* orthorhombic WRuCoCu (space group Pmmm): DFT-PBEsol incompressibility 283 GPa
* tetragonal Mg$_2$PdH$_4$ (space group I4/mmm): hybrid DFT (HSE06) incompressibility 72 GPa
* monoclinic TiVSi$_2$ (space group P2/m): PET-OMAD-S (machine-learned potential) incompressibility 153 GPa
* cubic Na$_4$AuCl$_3$ (space group Pm-3m): DFT-PBEsol incompressibility 24 GPa
* tetragonal MgIrZn$_2$ (space group I4/mmm): PET-MAD-S 1.6 (machine-learned potential) incompressibility 125 GPa
* triclinic Mg$_3$CdHg$_2$Se$_2$Te$_4$ (space group P1): DFT-PBEsol (remark: doubtful: it relaxed to a cell whose proportions differ from the given one's by over 8%) incompressibility 41 GPa
* tetragonal Ti$_3$Mo$_2$Ni (space group P4/mmm): PET-OMat-S (machine-learned potential) incompressibility 159 GPa
* rhombohedral CsNO$_3$ (space group R3m): MACE-MPA-0 (machine-learned potential) incompressibility 15 GPa; vs measured: CsNO3 (P31): bulk modulus 19.2 GPa